Calculated properties

crystal & system & theory & remark & result \\
\hline
wurtzite AlN with 12.5% Be and 12.5% Hf on the cation sublattice & fully relaxed, single Al$_{36}$Be$_6$Hf$_6$N$_{48}$ SQS & r²SCAN+rVV10 & this method missed its lab check; linear only in small fields & electromechanical coupling kt² 12.1 % \\
dissociation of cyclo[CH$_2$CH$_2$CH$_2$CHCHCH]* into chd* and H* on the Rh(111) surface & chd: 1,3-cyclohexadiene & optB88-vdW//rev-vdW-DF2 & the same calculation in rev-vdW-DF2 missed its lab check & activation barrier from the adsorbed reactant 0.59 eV \\